DFT results

Task: estimate the LAK on r²SCAN geometries result for an O atom (of a hydroxyl; neighbours Zn at 2.02 Å (which has 5 O), In at 2.17 Å (5 O), In at 2.54 Å (6 O); H at 1.007 Å; 1.01 Å from the defect) at interstitial H (charge -1; as a hydroxyl; nearest metals Zn at 2.3 Å, In at 2.6 Å, Ga at 2.8 Å, In at 2.9 Å and Zn at 3.0 Å) in amorphous 5:1:3 indium-gallium-zinc oxide (remark: such values missed their lab check; a learned potential made the glass; it may ionize in a larger cell; metals trap two of the electrons, and in HSE06 such forms are almost never as stable as charge +1).
Answer: ¹⁷O quadrupolar coupling constant C_Q -4.18 MHz and electric field gradient asymmetry parameter 0.35

Q: What does HSE06 on r²SCAN geometries give for an O atom (bonded to 4 In at 2.11 to 2.53 Å) in amorphous In-Ga oxide (In:Ga = 2:1) (defect-free, quenched sample 4) (remark: such values missed their lab check; a learned potential made the glass)?
A: The ¹⁷O quadrupolar coupling constant C_Q is 2.90 MHz.

Task: estimate the DFT (r2SCAN) result for an O atom (bonded to 3 Ga; 3.12 Å from the defect) at an O vacancy with one H 2.9 Å away (charge -1; as H on metal; the missing O was bonded to 3 Ga; the metals nearest to the vacant site are Ga at 1.3 Å, Ga at 1.6 Å, Ga at 2.6 Å, Ga at 3.5 Å and Ga at 3.5 Å) in amorphous Ga2O3 (remark: such values missed their lab check; a learned potential made the glass; metals trap two of the electrons).
Answer: ¹⁷O quadrupolar coupling constant C_Q 4.69 MHz and electric field gradient asymmetry parameter 0.66

Task: estimate the LAK on r²SCAN geometries result for an O atom (bonded to 1 Ga and 3 Zn; 2.52 Å from the defect) at an O vacancy holding one H (charge +1; as H on metal; the missing O was bonded to 2 Ga and 2 Zn; nearest metals Ga at 1.8 Å, Ga at 2.1 Å, Zn at 2.4 Å, Zn at 2.4 Å and Zn at 3.5 Å) in amorphous gallium zinc oxide with an atomic Ga:Zn ratio of 1:1 (remark: such values missed their lab check; a learned potential made the glass).
Answer: ¹⁷O quadrupolar coupling constant C_Q -3.44 MHz